DFT results

LAK on r²SCAN geometries gives an O atom (bonded to 2 In, 1 Ga and 1 Zn; 3.01 Å from the defect) at interstitial H (charge -1; as H on metal; nearest metals In at 1.7 Å, Ga at 2.4 Å, In at 2.6 Å, In at 3.1 Å and In at 3.2 Å) in am-InGaZnO4 (remark: such values missed their lab check; a learned potential made the glass; usually not the lowest form at this charge) a ¹⁷O quadrupolar coupling constant C_Q of 2.24 MHz.
r²SCAN-D4/SMD//B3LYP-D4 gives the aqueous cleavage of the Si-O bond of Si(OH)3-OH by water (helped by H3PO4) (3 extra explicit H2O, [etchant] = 1 M, associative alternative to the lowest pathway found) (remark: this method missed its lab check) an activation free energy at 25 °C (largest rise from the reactants or any earlier minimum) of 68.1 kJ/mol.
r²SCAN+rVV10 gives the reaction Al-N + H2O → Al-OH + H-N of one molecule with one Al-N bond in Al3O3N in non-crystalline form (for cleavage of one typical Al–N bond of length 1.82 Å, Al center bound to 2 O and 2 N, departing N bound to 4 Al, angles at N of 106°, 115° and 127° to the bond) (remark: a learned potential made the glass; other bonds change too) a change in zero-point energy on forming the prereaction complex from the gas-phase molecule and the empty glass of 0.13 eV.
ωB97X-D3(BJ) predicts that gaseous MoH(OSi(OSiH3)3)(CO)5 has an electric dipole magnitude of 2.55 D.
r²SCAN+rVV10 gives Pca2₁ HfO2 with 3.12% Sr on cation sites, compensated by vacancies on 1.56% of O sites (Hf31SrO63 SQS (one configuration), (001) film strained biaxially by +1%, collective polarization reversal, o-t-o path) (remark: the tetragonal structure is no minimum here, so the path may pass by others) a saddle-point volume per cation site of 33.86 Å³ and a theoretical band-gap energy (at the transition state) of 4.39 eV.
ωB97M-V//ωB97X-D3(BJ) predicts that the gas-phase dissociation HfCl2(OMe)2⁺ → HfCl(OMe)2 + Cl⁺ (remark: not checked against measurements) has a 0 K dissociation energy of 8.27 eV.
transition-state theory on r²SCAN+rVV10 predicts that MoO2Cl2 adsorbed on a full inhibitor layer of bis(dimethylamino)dimethylsilane (bound by SiMe2(NMe2)2 → SiC6H17N2* + ½ H2; 2.0 per nm²) on Mo(110) (clean surface) (cell footprint 1.54 nm², gas pressure set to 10 Pa) (remark: not checked against measurements; the adsorbed precursor is ionized, so this holds only at about one per cell; with estimated vibrations) has a base-10 logarithm of the equilibrium fractional coverage of the intact adsorbate at 400 °C, without reactions of -2.5.
r2SCAN meta-GGA predicts that an O atom (bonded to 1 In, 1 Ga and 1 Zn; 3.12 Å from the defect) at interstitial H (charge -1; as a hydroxyl; nearest metals In at 2.6 Å, In at 2.6 Å, Ga at 2.7 Å, Zn at 2.8 Å and In at 3.1 Å) in amorphous In-Ga-Zn oxide (In:Ga:Zn = 3:1:2) (remark: such values missed their lab check; a learned potential made the glass; it may ionize in a larger cell; metals trap two of the electrons, and in HSE06 such forms are almost never as stable as charge +1) has a ¹⁷O quadrupolar coupling constant C_Q of 4.67 MHz and a quadrupole asymmetry parameter η of 0.53.
r2SCAN meta-GGA predicts that an O atom (bonded to 2 In and 2 Zn at 2.04 to 2.15 Å) in non-crystalline In–Ga–Zn oxide with [In]:[Ga]:[Zn] = 2:1:1 (pristine structure from quench run 4) (remark: such values missed their lab check; a learned potential made the glass; the sign means little, as η is near 1) has a ¹⁷O quadrupolar coupling constant C_Q of -3.71 MHz and a quadrupole asymmetry parameter η of 0.99.
RPBE//rev-vdW-DF2 gives ring-C5 adsorbed on Rh(211) (ring-C5: a ring of bare carbon atoms) (remark: the same calculation in rev-vdW-DF2 missed its lab check; the surface itself rearranges) an E_form using CH4 gas and H2 gas as references of 10.61 eV.
r²SCAN on HSE06 geometries predicts that interstitial H next to interstitial O in α-quartz SiO2 (space group P3221) (charge 0, spin 1/2, about C1 symmetry, nucleus: Si with 4 O at 1.60 to 1.64 Å, 2.68 Å from the atom with the most spin) has a Voronoi spin population of the atom of -0.003 electrons.
r2SCAN meta-GGA predicts that Cu substituting for Al at the (112)[1-10] symmetric tilt grain boundary in θ-CuAl2 (one antisite atom per 0.83 nm²) (remark: not checked against measurements; the fracture surfaces are metastable) has a Rice-Wang change in work of separation per antisite atom, with the antisite atom at its most stable site on either fracture surface (negative = embrittling) of -0.13 eV, a change in the work of separation per unit area, antisite atom at its most stable site on either fracture surface of -0.03 J/m² and a free-surface segregation energy in CuAl2, antisite at its most stable site on either fracture surface, referenced to a bulk substitutional site (negative if bound) of -0.87 eV.